Computed values

Compound & Case & Theory & Remark & Shortest Al–Al distance [angstrom] & Smallest distance between aluminum and nitrogen atoms [angstrom] & Smallest distance between aluminum and ruthenium atoms [angstrom] & Shortest N–N distance [angstrom] & Smallest distance between nitrogen and ruthenium atoms [angstrom] & Shortest Ru–Ru distance [angstrom] \\
\hline
amorphous-phase Ru60Al15N25 & melted and then quenched & PBEsol & its elements have begun to separate, so it may depend on the cell's size; a learned potential made the glass & 2.55 & 1.79 & 2.37 & 2.43 & 1.83 & 2.37 \\